Calculated properties

crystal & symmetry & theory & remark & largest spin moment on one atom [μB] \\
\hline
Ba$_2$IrScO$_6$ & No. 225 & PBEsol+SOC & doubtful: a missing or small moment may come from starting with too little spin, or none & 0.004 \\
MnBAsO & No. 26 & PBEsol+U & - & 4.203 \\
Fe3SnTe2 & P63/mmc & HSE03 & - & 3.208 \\
MnI$_3$ & No. 193 & rMS-RPBEl & - & 4.000 \\